L10 PtHg, (110) face, 4.2 Å thin film; DFT-r2SCAN; γ_surf: 0.94 J/m²
hexagonal Ti2ZnAl3 [#194], (10-10) face, 13.3 Å thin film; DFT-HSE06 (remark: doubtful: it includes the strain energy of another functional's geometry); γ_surf: 1.76 J/m²
monoclinic TiZrNiSi3 [#6]; DFT-PBEsol; D(E) averaged from about 0.4 eV below to about 0.4 eV above EF: 0.605 states/eV per atom
Y4SeS2 [R-3m], (10-11) surface, 6.6 Å film; DFT-r2SCAN; D(E) averaged from about 0.2 eV below to about 0.2 eV above EF: 0.855 states/eV per atom